Calculated properties

| crystal | symmetry | case | functional | remark | electron affinity [eV] | experimental value |
|---|---|---|---|---|---|---|
| BiInSe$_3$ | C2/m | two-dimensional crystal, 1 layer | optB88-vdW | - | 5.32 | - |
| Ge$_2$SSe | Pmc2$_1$ | two-dimensional crystal, 1 layer | HSE06@PBE | - | 3.09 | - |
| elemental silicon (001) surface | C2/m | 11.1 Å film, hydrogen-capped | PBEsol | - | 3.77 | - |
| sinoite (disilicon dinitride oxide) | - | (010)-oriented surface, 11.1 Å film | HSE06 | - | 2.97 | - |
| BiSbSeTe$_2$ | C2/m | two-dimensional crystal, 1 layer | LDA | - | 4.68 | - |
| LiBiCl$_4$ | C2/m | two-dimensional crystal, 3 layers | HSE06@PBE | - | 4.33 | - |
| B1 zinc(II) oxide (001) surface | - | 4.3 Å film | PBE | - | 4.35 | ZnO (wurtzite, P63mc): electron affinity = 4.35 eV |
| 3R-molybdenum(IV) sulfide | R3m | two-dimensional crystal, 2 layers | r²SCAN+rVV10 | doubtful | 4.32 | MoS2 (P63/mmc): electron affinity = 4 eV |
| Zn5S4Te | I-4m2 | (100) surface, 3.9 Å film | PBEsol | doubtful: the cells may differ in a second way, such as a distortion that only some of them made, so their differences needn't come from the stated change | 3.21 | - |
| zirconium(IV) molybdate | P$\bar{3}$m1 | two-dimensional crystal, 1 layer | PBE0@PBE | - | 4.62 | - |
| aluminium oxide (11$\bar{2}$0) surface | R$\bar{3}$ | 7.2 Å film | PBEsol | - | 3.77 | Al2O3 (amorphous): electron affinity = 3 eV |
| WMoTe2S2 | - | sheet | r2SCAN | - | 3.73 | - |
| boron monoarsenide | P$\bar{6}$m2 | two-dimensional crystal, 3 layers | rev-vdW-DF2 | - | 4.37 | - |
| aluminium tantalate | - | (001) slab, about 10 Å thick | PBEsol | - | 3.85 | - |
| scheelite-type PbWO4 | I41/a | (001) surface, 9.0 Å film | PBE | - | 3.88 | - |
| Ga$_4$P$_2$AsSb (11$\bar{2}$0) surface | R3m | 10.0 Å film | r2SCAN | - | 4.21 | - |
| Al$_3$PAs$_2$ (100) surface | I$\bar{4}$m2 | 4.0 Å film | PBE | - | 3.69 | - |
| ZrSSe | P3m1 | two-dimensional crystal, 3 layers | rSCAN | doubtful | 5.25 | - |
| GaAlN$_2$ (11$\bar{2}$0) surface | P3m1 | 9.4 Å film | HSE06@PBE | - | 3.10 | - |
| alpha-elemental tin (001) surface | Fd$\bar{3}$m | 9.8 Å film, hydrogen-capped | PBE+D3(BJ) | - | 3.87 | - |
| AlGaO$_3$ (0001) surface | R$\bar{3}$ | 17.7 Å film | PBEsol | - | 2.88 | - |
| ZrSnS$_4$ | P2/m | two-dimensional crystal, 2 layers | PBE+D3(BJ) | - | 6.35 | - |
| stannic oxide (0001) surface | P3$_2$21 | 8.3 Å film | PBE | - | 5.53 | SnO2 (P42/mnm): electron affinity = 4.8 eV |
| low cristobalite (silicon dioxide) | - | (100)-oriented surface, 10.1 Å film | HSE06 | - | 4.23 | SiO2 (amorphous): electron affinity = 0.9 eV (300 K, approximate) |